Simulation summary

formula  space group  system  functional  remark  result
Cr6Ta7  -  film with its surfaces parallel to the (10-11) planes, t ≈ 8 Å, outermost Cr atoms replaced with W  vdW-DF-cx  -  DOS within ~0.2 eV of EF 1.139 states/eV per atom
wolframite-type NiMoO4  P2/c  Cr substituting for Ni, 1 in 4  HSE  not the ground state; doubtful: it includes the strain energy of another functional's geometry  substitution energy E_sub -1.15 eV
B4PAs2Sb  Cm, #8  P_Sb (q = 0) defect, calculated in a cell of 48 atoms  RS-DDH  -  calculated widest DOS gap near the Fermi level EF 1.428 eV; calculated electronic gap between occupied and empty levels 1.428 eV
VW2Si6  I4/mmm  (110) surface, 6.7 Å film  vdW-DF3-opt1  -  workfunction 4.44 eV
Cs2TaVCl12  P2/m  -  vdW-DF-C09  doubtful: it relaxed to a cell whose proportions differ from the given one's by over 8%  atomic volume 27.5 Å³/atom
(110) Al4RuSc5 surface  P4/mmm, #123  t_film = 7.0 Å  GGA-PBEsol  -  DOS within ~0.2 eV of EF 0.921 states/eV per atom
Ga2Au2Ba  I4/mmm, #139  Ga_Au (q = 0) defect, 25-atom simulation cell, with respect to the elemental phases  r²SCAN+SOC  doubtful: it includes the strain energy of another functional's geometry  formation energy 0.15 eV
(11-20) AgBa2LiP2 surface  P-6m2, #187  t_film = 11.1 Å  WC  -  IP 3.24 eV
Zr2Pd2Cu2GaAl  P-4m2  In substituting for Pd, 12.5% In  r²SCAN  -  lattice constant a 4.488 Å; unit-cell edge length c 6.363 Å; average distance from the dopant site to its 8 nearest neighbors 2.872 Å; change in cell volume per atom 1.710 %
pyrochlore Ir2Lu2O7  -  P_O defect (next to 4 Lu), site fraction 1/28  HSE  doubtful: the cells may be in different spin or electronic states, so their differences needn't come from the stated change  DOS within ~0.4 eV of EF 0.173 states/eV per atom
Ba2Ag2Sn  -  (010) film, about 13 Å thick (on the ordered crystal's own axes)  HSE12  -  calculated E_gap 0.00 eV
AlCr4CuSe8  F-43m, #216  I_Se defect (next to 3 Cr and 1 Cu), 12.5% I-doped  AM05  -  total spin moment per cell 12.97 μ_B; maximum atom-resolved spin moment 3.408 μ_B
Ti2N  P-3m1  O substituting for N, 1 in 9  LDA  doubtful: it includes the strain energy of another functional's geometry  substitution energy E_sub -1.49 eV
Sn2Pd8Pt  Immm, #71  -  r²SCAN  -  DOS within ~0.4 eV of EF 0.543 states/eV per atom
(010) AlPt5 surface  Cmmm, #65  t_film = 17.5 Å  r²SCAN  -  surface energy per unit area 1.82 J/m²
Zn3MgC4N8  R-3m, #166  -  G0W0+BSE  -  refractive index at λ = 589 nm from the Bethe–Salpeter equation 2.023
BaGa4O7  P63/m  -  HISS  -  atomic volume 12.6 Å³/atom
(11-20) delafossite CuScO2 surface  R-3m, #166  t_film = 8.0 Å  GGA-PBEsol  -  IP 4.18 eV
(10-10) Bi2ZnLa6 surface  P-62m, #189  t_film = 7.5 Å  HSE  -  calculated E_gap 0.00 eV
(11-20) KBr3 surface  R-3m, #166  t_film = 10.6 Å  PBEsol+D3(BJ)  -  surface energy per unit area 0.18 J/m²
MoNa2Cl5F  Cm, #8  -  GGA-PBEsol  doubtful: the cell and its end members may not have kept one structure  mixing enthalpy with respect to P-31m Na2MoF6 and P-31m Na2MoCl6 7.412 meV atom⁻¹
TiCo7Ni  Imm2  -  GGA-PBEsol  -  atomic volume 10.7 Å³/atom
GaAl3C3  Pm, #6  -  r²SCAN  -  hole effective mass mh* harmonically averaged over directions 0.627 m0; median of the energy distribution of optical transitions 6.099 eV; mixing enthalpy with respect to R-3m Al4C3 and R-3m Ga4C3 6.217 meV atom⁻¹
CsP2H3O6  P-1, #2  V_O (q = 0) defect (site 3 of 6), calculated in a cell of 24 atoms  HSE  -  average outward displacement of the defect's nearest neighbors -0.002 Å; largest atomic shift in the host crystal 0.385 Å